Simulation summary

At the transition-state theory on r2SCAN+rVV10 (no better than guessing on published processes) level, the initial uptake of bis(ethylcyclopentadienyl)ruthenium after the inhibitor trimethoxy(propyl)silane (100 Pa; a layer with a one-molecule gap in each cell wherever it stays) on bare Ru(0001) versus methylated amorphous SiO2 (a model of SiOCH), with 2.8 Si-CH3 and 1.4 OH per nm² (precursor gas at 10 Pa) (remark: this method missed its lab check on sticking probabilities; first steps on ideal surfaces, not a film's selectivity; one patch of a glass that a learned potential made; the limits are for a further step that takes 1 s or no time; the slab may have a lower form; this approach missed its lab check on selectivity; uptake on SiOCH may be too high) shows a lower limit of log10 of the uptake rate on Ru(0001) over that on SiOCH (150 °C) of 18.8 and a upper limit of log10 of the uptake rate on Ru(0001) over that on SiOCH (150 °C) of 22.8.